HSE06 gives Ba2BiSbO5 (No. 4) an electron effective mass of 0.59 m_e. r²SCAN gives BaCaLaNbO6 (Cm) (remark: doubtful) an electron effective mass of 1.84 m_e. r²SCAN+D3(BJ) gives AuNCO (No. 63) an electron effective mass of 0.79 m_e. SCAN predicts that K2GeCl6 (No. 87) has an electron effective mass of 0.55 m_e. LDA gives Al4CSO3 (No. 36) an electron effective mass of 0.35 m_e. HSE06 gives Rb2PdSeS (No. 12) (remark: doubtful) an electron effective mass of 0.65 m_e. HSE06 gives BSiAsN4 (No. 146) an electron effective mass of 0.95 m_e. PBEsol predicts that Sr2SnF8 (No. 12) has an electron effective mass of 0.75 m_e. HISS+SOC gives ScAuS2 (No. 156) an electron effective mass of 0.86 m_e. r²SCAN gives Al5PAs3Sb (R3m) an electron effective mass of 0.34 m_e. rVV10 gives Au4Se4Br3Cl (P1) an electron effective mass of 0.23 m_e. TASK gives CrCdAlF6 (No. 149) an electron effective mass of 2.52 m_e. r²SCAN+D3(BJ) predicts that BaCaPd2O6 (No. 38) (remark: doubtful) has an electron effective mass of 1.23 m_e. PBEsol predicts that InGaV2O8 (No. 12) has an electron effective mass of 2.79 m_e. PBEsol predicts that ordered Si0.25Ge0.75N (No. 6) has an electron effective mass of 0.45 m_e. EV93 predicts that Rh3P3I4Cl2 (No. 8) has an electron effective mass of 0.41 m_e.